PBEsol ΔSCF on r2SCAN+rVV10 geometries gives a C atom (in C5HF6O2; bonded to O and 2 C) of reacted hexafluoroacetylacetone (enol) (split into C5HF6O2 (on Hf and O) and H (on O)) on bare monoclinic HfO2(001) (coverage 0.95 per nm²) (remark: its lab check passed, but had no case like this; the surface is metastable, as it has a lower form; other products may be lower) an E$_B$(C 1s) (adsorbate-free surface E$_{vac}$ = 0, calibrated to one experimental line) of 291.74 eV.
rev-vdW-DF2 predicts that the reaction MoO2Cl2* + Si* → MoO2Cl* + SiCl* on Si-terminated Mo3Si(110) precovered with 11.8 O per nm² (surface cell area 1.35 nm²) (remark: this method missed its lab check on clean surfaces' barriers; the surface itself rearranges; the layer rearranges into a higher form than its reference, and a lower one may exist; an adsorbed state may be short-lived; the layer has a lower arrangement that the search missed; the barrier may be too high, as the path starts above the reactants' lowest state) has a reverse E$_a$ relative to isolated adsorbed products of 4.59 eV.
LAK on r2SCAN+rVV10 geometries predicts that 2H-MoTe$_2$ (P63/mmc) with a substitutional S_Te density of 5.4×10²⁰ cm⁻³ (2.08% of the Te sublattice) (bulk layered structure, periodically repeated neutral impurities, r2SCAN+rVV10 lattice of the pure host, spin-orbit coupling not included) (remark: not checked against measurements) has a dopant-induced VB edge shift (host-core reference) of 0.020 eV, an unfolded spectral weight of the valence band maximum of 99 %, a percentage contribution of sulfur to the valence band maximum (VBM) of 1.0 %, a doping-induced conduction band edge shift (aligned at the host cores) of 0.010 eV, an unfolded spectral weight of the conduction band minimum of 96 % and a S contribution to the conduction band minimum of 0.4 %.
RPBE//r2SCAN+rVV10 predicts that initially clean Ir(100) after adsorption of 13.6 N atoms per nm² (1.18 nm² surface cell) (remark: a rebuilt layer, which a real surface needn't reach; r2SCAN+rVV10 missed its lab check on level shifts) has a work function (WF) of 5.29 eV and a shift in work function (ΔΦ) caused by the surface modification of -0.11 eV.